Task: estimate the TASK result for near-interface N_O in an a-HfO2/a-InGaZn4O7 stack (interface 2, depth 2.9 Å into a-InGaZn4O7, CN(Ga) = 1, CN(Zn) = 3) (remark: one site in one model; a metastable level in HSE06; the glass itself may hold the carrier; includes a wider rearrangement of the stack; not converged with the cell's size; its depth differs with its charge; the same calculation in HSE06 missed its lab check).
Answer: transition level above valence band of amorphous InGaZn4O7 (+3/+2) 1.29 eV and transition level above valence band of amorphous InGaZn4O7 (+1/0) 1.44 eV